Crystal & Symmetry & Case & Method & Remark & WF [eV] & measured \\
\hline
AgCu2Sn & Pmn21, #31 & (100) slab, 6.7 Å thick film & r2SCAN meta-GGA & - & 4.6 & - \\
Mg5Au & R32, #155 & (10-10) slab, 9.3 Å thick film & r2SCAN meta-GGA & - & 3.6 & - \\
PtNiSi2 & - & (010) film, about 12 Å thick (on the ordered crystal's own axes) & DFT (PBEsol) & - & 4.8 & - \\
manganese monophosphide & - & thin (100)-oriented layer, about 8 Å thick, with boron in place of the outermost phosphorus & DFT-LDA & - & 4.7 & - \\
Fe3Pt & - & thin (111)-oriented layer, about 11 Å thick, with ruthenium in place of the outermost iron & revPBE & - & 5.0 & - \\
Nb2CN & R-3m, #166 & (11-20) slab, 7.9 Å thick film & DFT (PBEsol) & - & 3.6 & - \\
MoNi & P4/mmm, #123 & (110) slab, 5.5 Å thick film & rSCAN & - & 4.4 & - \\
Ti2NbN3 & Immm, #71 & (010) slab, 6.5 Å thick film & RPBE & - & 2.7 & - \\
ThCr2Si2-type SrCo2P2 & I4/mmm, #139 & (101) slab, 7.1 Å thick film & DFT (PBEsol) & - & 4.2 & - \\
Ta4NbC5 & - & (100) film, about 9 Å thick ({211} on the underlying cubic axes) & DFT (PBEsol) & - & 3.9 & - \\
Heusler MnCo2Si & - & (110) slab, 7.9 Å thick film & DFT (PBEsol) & - & 4.9 & - \\
C54-titanium disilicide & - & (100) slab, 4.8 Å thick film & DFT (PBE) & - & 3.9 & TiSi2 (Fddd): work function = 3.95 eV \\
ScVSi2 & Pmn21 & (100) surface, 5.4 Å film & WC & - & 3.6 & - \\
Pd5Cu2 & C2/m, #12 & (100) slab, 16.4 Å thick film & DFT (PBEsol) & - & 5.0 & - \\
copper & - & thin (001)-oriented layer, about 7 Å thick, with antimony in place of the outermost copper & DFT (PBEsol) & - & 3.1 & - \\
Si2CGe & R3m & (11-20) surface, 6.9 Å film & WC & - & 4.4 & - \\
Heusler MnRh2Ge & Fm-3m & (110) surface, 8.5 Å film & PW91 & - & 4.5 & - \\
ZrTiN2 & C2/m, #12 & (010) slab, 9.3 Å thick film & DFT (PBEsol) & - & 2.8 & - \\
Fe2CoPt & Immm, #71 & (010) slab, 6.4 Å thick film & DFT-LDA & - & 5.4 & - \\
stannic oxide & - & P_O in a sheet, with 12.5% phosphorus & DFT (PBEsol) & doubtful: the cells may be in different spin or electronic states, so their differences needn't come from the stated change & 6.7 & - \\
pyrite-type copper disulphide & - & (001) slab, 11.4 Å thick film & PBE+D3 & - & 5.0 & - \\
Ba2CuO3 & Immm & (001) surface, 6.5 Å film & r2SCAN meta-GGA & - & 1.4 & - \\
Heusler MnNi2Ge & Fm-3m, #225 & (110) slab, 6.1 Å thick film & DFT (PBEsol) & - & 4.7 & - \\
MnZnPCl & R3m, #160 & free-standing 2D crystal, 2 monolayers & PBE+D3(BJ) & not the ground state; doubtful & 4.6 & - \\
SrCo2As2 & I4/mmm, #139 & (101) slab, 11.1 Å thick film & DFT (PBE) & - & 4.2 & - \\
CoCuAl & F-43m, #216 & (110) slab, 5.8 Å thick film & r2SCAN meta-GGA & doubtful & 4.4 & - \\
BaCu2As2 & I4/mmm & (101) surface, 7.9 Å film & DFT (PBEsol) & - & 4.4 & - \\
ε-Ag3Sn & Pmmn & (100) surface, 4.8 Å film & DFT (PBEsol) & - & 4.4 & - \\
MgCdZn2O4 & Amm2 & (010) surface, 12.0 Å film & r2SCAN meta-GGA & - & 5.4 & - \\
TiTaRu2 & P4/mmm & (110) surface, 6.5 Å film & DFT (PBEsol) & - & 4.7 & - \\
HfTaC2 & R-3m, #166 & (10-10) slab, 3.7 Å thick film & DFT (PBE) & - & 3.2 & - \\
tetragonal YBa2Cu3O6 & P4/mmm & (101) surface, 11.1 Å film & DFT (PBE) & - & 3.7 & - \\